First-principles data

compound	symmetry	system	theory	remark	calculated band gap [eV]	experiment
monoclinic Tl$_{2}$MgSiTeSe$_{3}$	#8	-	PBEsol+SOC	-	0.30	-
Zr6Al2PN	C2/m	-	HSE	-	0.00	-
CsYHgSe3	Cmcm	+0.75% uniaxial strain along [010]	GW (G0W0 from HSE06)	-	2.78	unstrained CsYHgSe3 (orthorhombic, Cmcm): band gap = 2.54 eV (single crystal, (001) face, measured on (001) crystal face)
tetragonal Ta$_{5}$WTi$_{4}$ intermetallic	#123	at 3 GPa	r²SCAN	-	0.00	-
triclinic CH$_{6}$N$_{3}$O$_{4}$Re	#2	at 2 GPa	DD-RSH-CAM+SOC	-	6.47	-
monoclinic KAgO$_{2}$ (potassium silver oxide)	#12	-	rSCAN	-	1.12	-
monoclinic UBa$_{2}$P$_{2}$O$_{10}$	#12	+2.25% biaxial strain in the (100) plane	r²SCAN	-	2.48	-
Ni2P	P42/mnm	-	r²SCAN	-	0.00	Ni2P (P-62m): band gap = 0 eV (metallic, no gap)
tetragonal AlIn$_{3}$P$_{2}$Sb$_{2}$	#115	-	evGW0@r2SCAN	-	0.86	-
rhombohedral AlLaP$_{2}$O$_{6}$	#166	-	QSGW	doubtful: the k-points may have missed a band edge, or a crossing of bands	6.19	-
tetragonal Ag$_{2}$LiSbSe$_{4}$	#82	-	evGW0@r2SCAN	-	1.27	-
MoIr	Pnma	-3% uniaxial strain along [001]	LDA	-	0.00	unstrained MoIr (Pmma): band gap = 0 eV (a metal, no gap)
monoclinic Au$_{4}$BSi	#12	on the lattice of Pt4BSi	GGA-PBEsol	-	0.00	-
orthorhombic La$_{3}$Pd$_{4}$Pb$_{4}$ intermetallic	#71	-	optB88-vdW	-	0.00	-
tetragonal HfTiN (hafnium titanium nitride)	#129	on the lattice of HfCrN	BEEF-vdW	-	0.00	-
rhombohedral COTe	#160	-	SCAN0	-	4.84	-
GeSi3C3Sn	P3m1	-1% uniaxial strain along [0001]	GGA-PBEsol	-	0.00	-
TaMo	Fd-3m	-	rev-vdW-DF2	-	0.00	-
trigonal AgLaSeSO$_{8}$	#156	+2.4% biaxial strain in the (0001) plane, other dimensions held	HSE	-	4.87	-
triclinic Hf$_{2}$NbVN$_{4}$ (hafnium niobium vanadium nitride)	#2	P-1 order with 80% unlike pairs	HSEsol	-	0.00	-
monoclinic Tl$_{2}$LaAcTe$_{3}$Se	#12	-0.5% biaxial strain in the (001) plane	r²SCAN	-	1.60	-
monoclinic Be$_{2}$F$_{3}$I	#8	-	GLLB-SC	-	8.79	-
orthorhombic Co$_{3}$Pt$_{5}$ intermetallic	#65	spins ferromagnetic	r²SCAN	-	0.00	-
rhombohedral LiCa$_{2}$AgCl$_{6}$ (lithium calcium silver chloride)	#146	at 0.5 GPa	HSE	-	5.30	-